DFT results

When PH$_3$ on H-covered Ru(0001) (θ_H = 1 ML, fcc hollows) (coverage 0.99 per nm², intact) is calculated with rev-vdW-DF2, the length of the shortest adsorbate-to-surface P-Ru bond is 2.33 Å.